Computed values

We ran r2SCAN on a (110) film of TiNiGe (about 8 Å thick (on the ordered crystal's own axes)) and found that its theoretical minimum direct band gap is 0.214 eV.
We ran PBEsol on Ti2Pt3Cu3 [R32, No. 155] and found that its average volume per atom is 14.0 Å³ per atom.
When Ir substituting for Si in beta-cristobalite SiO2 [I-42d] (25% Ir) is calculated with LDA, the net spin magnetization integrated over the cell is 0.998 μB and the largest single-site spin moment (m_max) is 0.583 μB.
When CdSnHg2Se4 [Pmn21] is calculated with r2SCAN (remark: doubtful), the hole effective mass mh* harmonically averaged over directions is 0.792 m₀.
When Fe2Co3Ge [P-3m1, No. 164] is calculated with PBEsol, the bulk elastic modulus is 212 GPa.
We ran HSE06 on Ca4PdAg [P4/mcc, No. 124] and found that its N(E) within ~0.4 eV of EF is 0.565 states/eV per atom.
When the (100) facet of rubidium iodate (RbIO3) [Pmn2_1, No. 31] (film 12.6 angstroms in thickness) is calculated with HSE06, the ionisation energy is 6.73 eV.
When Hg2Zn3S5 [Imm2] is calculated with Stillinger-Weber (force field), the average volume per atom is 21.9 Å³ per atom.